{"formula": "bare W(110)", "case": "surface W atom (bonded to 10 W, and to C of the adsorbate; level with the adsorbate-free surface's top heavy atom; one of 2 alike) beside reacted InMe3 (split into CH3In (on W) and 2 × CH3 (on W)), coverage 0.88 per nm²", "xc": "r2SCAN ΔSCF on r2SCAN+rVV10 geometries", "remark": "its lab check passed, but had no case like this; other products may be lower", "W 4f7/2 core-level binding energy relative to EF (calibrated against one experimental peak) [eV]": 31.19, "W 4f7/2 chemical shift referenced to the substrate's own W 4f7/2 line [eV]": -0.20, "initial-state contribution to the substrate-referenced tungsten 4f7/2 binding-energy shift [eV]": -0.06, "final-state contribution to the W 4f7/2 core-level shift relative to the substrate peak [eV]": -0.14}